DFT results

- MgGaAlSeS$_{2}$Te (space group No. 1): DFT (PBEsol) (remark: without LO-TO splitting) maximum zone-center phonon frequency (no LO-TO splitting) 428 cm^-1